Calculated properties

When AlI on Al-precovered (15.7 Al/nm²) Al-terminated θ-CuAl2(001) (1.46 nm² cell) is calculated with r²SCAN+rVV10//rev-vdW-DF2 (remark: the same calculation in rev-vdW-DF2 missed its lab check on clean surfaces; the surface itself rearranges), the adsorbate binding energy (negative = attractive) is -2.39 eV and the shift in adsorption energy vs. the clean surface (positive if weaker) is -0.17 eV.
We ran r²SCAN-D4/SMD//B3LYP-D4 with no outer waters and a literature proton hydration energy on the aqueous equilibrium [Ag(SO4)(H2O)3]⁻ ⇌ [Ag(SO4)(OH)]²⁻ + 2 H2O + H⁺ (ligand, in any protonation state: sulfate) (remark: the same calculation in ωB97M-V/SMD missed its lab check; the method's mean absolute error on like measurements is 4.0 log units; a structure keeps a stray imaginary mode) and found that its pK_a at 25 °C is 11.1.
We ran r²SCAN ΔSCF on r²SCAN+rVV10 geometries on an O atom (in C5MoO5; bonded to C; one of 2 alike) of the adsorbed product of the step Mo(CO)6 → Mo(CO)5* + CO* on clean (110) surface of tantalum (coverage 0.81 per nm²) (remark: not checked against measurements; the product may have lower forms; a charge-transfer final state, so the main line may lie higher) and found that its core-level shift (CLS) of O 1s, after addition of the surface's pre-adsorption work function, with respect to O bound to C in the free hexacarbonylmolybdenum(0) molecule is -2.57 eV and its final-state (screening) part of the O 1s shift (relative to O bonded to C in gaseous hexacarbonylmolybdenum, after adding the adsorbate-free surface's work function) is -2.22 eV.
When a Si atom (bonded to 3 O at 1.62 to 1.65 Å and 1 Ga at 2.48 Å; 1.7 Å from the defect's centre; 1.7 Å into the amorphous SiO2 from the interface at the Ga face (0001) of GaN) at an O vacancy (charge 0; 0.7 Å into the amorphous SiO2 from the interface at the Ga face (0001) of GaN) in a stack of slab of GaN with SiO2-covered polar faces is calculated with HSE06 ΔSCF (remark: atoms' shifts narrowly missed their lab check; one small model of the interface; the frozen core made Si's shifts 12% too large in test molecules), the Si 2p XPS peak shift toward higher binding energy from the average position inside the amorphous SiO2 before the defect is introduced is -1.57 eV.
When solid Fe(C6H4N)(C5H5) (C6H4N has SMILES [N-]=C=C1C=CC=C1) (molecular crystal, space group P212121, 4 formula units per primitive cell) is calculated with r²SCAN-D4//rev-vdW-DF2 (remark: the same calculation in rev-vdW-DF2 missed its lab check on differences between like compounds; melting and decomposition are ignored; this method overstates metal-organics' vapor pressures, on average over tenfold), the base-10 logarithm of the vapor pressure in Pa at 25 °C is 0.1, the base-10 logarithm of the vapor pressure in Pa at 50 °C is 1.2, the base-10 logarithm of the vapor pressure in Pa at 100 °C is 3.1, the base-10 logarithm of the vapor pressure in Pa at 150 °C is 4.6 and the sublimation temperature at 1 Torr vapor pressure is 345 K.
We ran DFT (r2SCAN) on the C_Si-C_Si associate in 4H-silicon carbide [P63mc] (4H polytype, charge +1, C1 symmetry, local vibrational mode: the 4th highest of 5, in a phonon gap) (remark: its lab check passed, but had no case like this) and found that its harmonic vibrational frequency is 688 1/cm and its harmonic LVM frequency ω of the doubly ¹³C-labeled defect (both ¹²C replaced) is 684 1/cm.
When the P_Si-Ti_Hf associate in hafnon (hafnium orthosilicate) (charge 0, spin 1/2, about C2v symmetry, nucleus: O with 1 Si at 1.63 Å, 1 Ti at 2.09 Å and 1 Hf at 2.21 Å, 2.09 Å from the atom with the most spin, mean of 2 alike) is calculated with r²SCAN on HSE06 geometries (remark: the sign means little, as η is near 1), the quadrupolar coupling constant χ of oxygen-17 is -2.62 MHz.
When W_Ga in corundum-type gallium(III) oxide (charge +3) is calculated with PBEsol (partly with r²SCAN force constants) + T-matrix (remark: not checked against measurements; the defect's scattering is probably a little low; a charged defect's resonance can depend on the cell's size), the lowest resonant phonon-scattering frequency, sharp or broad, from the scattering phase shifts is 2.6 THz.
We ran DFT (r2SCAN) on CdS [F-43m] (in shear on (111) along [1-10], other stresses relaxed) and found that its shear stress (true) at 1.4% applied shear strain is 0.17 GPa, its shear stress (true) at 3.5% applied shear strain is 0.41 GPa, its shear stress (true) at 7% applied shear strain is 0.80 GPa, its shear stress (true) at 10.5% applied shear strain is 1.15 GPa, its shear stress (true) at 14% applied shear strain is 1.44 GPa and its shear stress (true) at 17.5% applied shear strain is 1.68 GPa.
We ran DFT (r2SCAN) on a Ga atom (bonded to 5 O; 3.79 Å from the defect) at an O vacancy (charge +2; the missing O was bonded to 2 In and 1 Ga; nearest metals Ga at 2.1 Å, In at 2.4 Å, In at 2.4 Å, In at 3.5 Å and Ga at 3.7 Å) in amorphous In-Ga-Zn oxide (In:Ga:Zn = 3:2:1) (remark: not checked against measurements; a learned potential made the glass; without the cell's charged background, about 0.2 eV higher per unit of positive charge; with the core hole its sign may differ) and found that its initial-state contribution to the Ga 1s binding energy shift from the average over Ga atoms in the defect-free film is 0.05 eV and its Ga 1s BE shift (initial state only, same atom, defective minus pristine) is 0.29 eV.
We ran DD-r²SCAN on the Zn_Al-V_Al associate in alpha-aluminum oxide (in its lowest form at each charge) (remark: the spin is unsure; the supercell may bias an open shell's anisotropy; not checked against measurements) and found that its lowest principal value of the force dipole tensor at defect charge q = -1, Fermi level at the top of the valence band (positive when it dilates the crystal) is 9.3 eV, its middle eigenvalue of the elastic dipole tensor, charge state -1, EF at the valence band maximum (positive for lattice expansion) is 18.3 eV and its P_max(q = -1, EF = E_VBM), largest eigenvalue of the elastic dipole tensor (positive = expansion) is 19.4 eV.
We ran r²SCAN on PBEsol geometries on randomly placed Re atoms on Ni sites in NiAl [Pm-3m] (2.8 per 100 lattice sites, or 6% of the Ni sites) and found that its g(EF), electronic density of states per atom at the Fermi level is 0.40 states/(eV atom).
When Ga on As's site at the Ga core of the perfect 60° dislocation in GaAs [F-43m] (Burgers vector 1/2⟨110⟩, line along ⟨110⟩, glide plane (111), core structure: glide set, with a 5/7 ring and a single period, one defect per 16.0 Å of line) is calculated with HSE06 on r²SCAN geometries (remark: not checked against measurements), the lowest-formation-energy charge state in the dislocation core, EF at midgap is -2 e, the thermodynamically stable defect charge state in bulk, midgap Fermi level is -1 e, the Fermi level above the bulk VBM at which the defect in the bulk changes between charge states +1 and 0 is 0.13 eV, the Fermi level above the bulk VBM at which the defect in the bulk changes between charge states 0 and -1 is 0.33 eV and the Fermi level above the bulk VBM at which the defect in the bulk changes between charge states -1 and -2 is 0.73 eV.
When brittle cleavage parallel to the (100) crystallographic plane of cubic hafnium monocarbide [Fm-3m] (cut between atomic planes 2.32 Å apart, with Hf and C outermost on both sides) is calculated with PBEsol on rescaled r²SCAN geometries (remark: not checked against measurements), the relaxed cleavage energy (sum over both faces, 1×1 cell) is 3.89 J/m2, the sum of the unrelaxed surface energies of the two cleavage faces (γ1 + γ2) is 4.10 J/m2 and the maximum traction under rigid separation (estimated at the r2SCAN peak-traction opening) is 32.0 GPa.
We ran harmonic transition-state theory on rev-vdW-DF2 on the reaction Ni(CO)4* → Ni(CO)3* + CO* on Ni-terminated δ-Ni2Si(100) (axes b < a < c) precovered with 3.8 CO per nm² (1.05 nm² cell) (remark: this method missed its lab check on clean surfaces' barriers; the layer rearranges into a higher form than its reference, and a lower one may exist; it may split as it lands; only an estimate, as no saddle converged; may be too fast, as any rise to the separated fragments isn't counted) and found that its log10 k_fwd (s⁻¹) at 200 °C is 11.8, its log10 k_fwd (s⁻¹) at 300 °C is 12.0 and its log10 k_fwd (s⁻¹) at 400 °C is 12.0.
When a single Co adatom on Al(111) with Zn in a quarter of its top layer is calculated with RPBE (remark: not checked against measurements; the search for paths was incomplete; a lower route may have been missed; the adatom is metastable, as it's lower once it enters or rearranges the surface; a saddle lies slightly off the traced path; functionals disagree on its spin; the added element's arrangement is assumed), the activation energy for adatom exchange with a surface atom is 0.172 eV.
We ran collision theory for hard spheres 5 Å across on the gas-phase oxidative addition Rh(MeCp) + CH3CH2I → Rh(C2H5)(MeCp)I (remark: not checked against measurements; no saddle was found, and the real rate may be far lower; needs a change of spin, so may be far slower; another path, which needs no crossing of spins, may set the rate; may be far slower at low pressure; backside and radical paths weren't searched) and found that its base-10 logarithm of an upper bound to the singlet-path bimolecular rate constant in cm³ molecule⁻¹ s⁻¹ at 100 °C in the high-pressure limit is -9.6, its base-10 logarithm of an upper bound to the singlet-path bimolecular rate constant in cm³ molecule⁻¹ s⁻¹ at 200 °C in the high-pressure limit is -9.6, its base-10 logarithm of an upper bound to the singlet-path bimolecular rate constant in cm³ molecule⁻¹ s⁻¹ at 300 °C in the high-pressure limit is -9.5 and its base-10 logarithm of an upper bound to the singlet-path bimolecular rate constant in cm³ molecule⁻¹ s⁻¹ at 400 °C in the high-pressure limit is -9.5.
We ran r²SCAN+rVV10 on a hexagonal wurtzite Al0.67Sc0.33N(0001) slab between the Ti-terminated (111) surfaces of two TiN electrodes shorted together (8 cation planes thick, ordered alloy with zigzag chains of the rarer cation, rock-salt TiN strained to fit the film, single domain, with Mg in place of all the outermost cations at its top interface, polarized away from the top interface, planes counted from the interface that the polarization points away from) (remark: not checked against measurements; the electrode is strained by up to 5.6%) and found that its mean net Bader charge on the cations of cation layer 1 is 1.67 e, its mean net Bader charge on the cations of cation layer 2 is 2.23 e, its mean net Bader charge on the cations of cation layer 3 is 2.24 e, its mean net Bader charge on the cations of cation layer 4 is 2.24 e, its mean net Bader charge on the cations of cation layer 5 is 2.24 e and its mean net Bader charge on the cations of cation layer 6 is 2.24 e.
We ran TASK on r²SCAN geometries on V-substituted β-Ga2O3 (C2/m, V on Ga sites, V/(V+Ga) = 4.17 at.%, 1.6×10²¹ cm⁻³) (periodic array of neutral dopants, site beside 6 O, at the undoped r2SCAN lattice, site symmetry m, no spin-orbit coupling) (remark: not checked against measurements) and found that its calculated mean energy of the lowest spin-majority V d level within the gap, measured from the valence-band maximum is 2.36 eV, its calculated bottom of the lowest majority-spin V d level in the gap (above the valence band edge) is 2.34 eV, its calculated top of the lowest majority-spin V d level in the gap above the valence band edge is 2.38 eV, its occupation of the lowest majority-spin V d level in the band gap is 100 % and its share on V of the lowest majority-spin V d level in the gap is 88 %.
We ran hybrid DFT (HSE06) on V_Ga in the near-interface region of an amorphous HfO2/amorphous InGa3Zn2O8 heterostructure (3.0 Å into the amorphous InGa3Zn2O8 from interface 1) (remark: one site in one model; the glass itself may hold the carrier; the defect moves or rebonds away from this site; includes a wider rearrangement of the stack; this method missed its lab check) and found that its Fermi level above the amorphous InGa3Zn2O8 VBM at which charge states +3 and +2 have equal formation energy is 0.78 eV.
When CoCp(CO)2 adsorbed on fluorinated rutile TiO2(110), with 5.2 terminal F and 5.2 bridging F per nm² (coverage 0.87 per nm², intact) is calculated with r²SCAN+rVV10 (remark: the gap nearly closes, so it's sensitive to the cell and method; the surface is metastable, as it has a lower form), the shortest bond length between an Co atom of the adsorbate and an F atom of the surface is 2.21 angstrom, the largest Δd(Co-C) on adsorption is 0.108 angstrom, the largest C-C bond length change upon adsorption is 0.045 angstrom and the largest Δd(C-O) on adsorption is -0.017 angstrom.
We ran harmonic transition-state theory on optB88-vdW//rev-vdW-DF2 on the reaction (Cp)* → cyclo[CCHCHCHCH]* + H* on Si-terminated MnP-type RhSi(011) (axes b < a < c) precovered with 12.6 Si per nm² (1.58 nm² cell) (remark: the same calculation in rev-vdW-DF2 missed its lab check on clean surfaces' barriers; the surface itself rearranges; the barrier may be too high, as the path starts above the reactants' lowest state; the search may have missed a lower arrangement of the layer) and found that its log10 k_fwd (s⁻¹) at 200 °C is 2.3, its log10 k_fwd (s⁻¹) at 300 °C is 4.4, its log10 k_fwd (s⁻¹) at 400 °C is 5.8 and its lg(k_rev/s⁻¹) at 300 °C, site-normalised, unit coverages is 0.7.
When the reaction NiCp(NO)* → Ni(cyclo[CCHCHCHCH])(NO)* + H* on Si-terminated NiSi2(111) precovered with 7.8 H per nm² (1.15 nm² cell) is calculated with harmonic transition-state theory on optB88-vdW//rev-vdW-DF2 (remark: the same calculation in rev-vdW-DF2 missed its lab check on clean surfaces' barriers; the surface itself rearranges; the layer rearranges into a higher form than its reference, and a lower one may exist; may be too fast, as any rise to the separated fragments isn't counted), the log10 γ (reaction probability per gas-phase collision with the surface, no blocking by the layer, 300 °C) is -12.2.
We ran r²SCAN with semicore states on a Zn atom (bonded to 4 O at 1.93 to 2.08 Å) in amorphous In-Zn-O with In:Zn = 2:1 (defect-free, quenched sample 5) (remark: such values missed their lab check; a learned potential made the glass) and found that its C_Q (e²qQ/h) of ⁶⁷Zn is 21.2 MHz.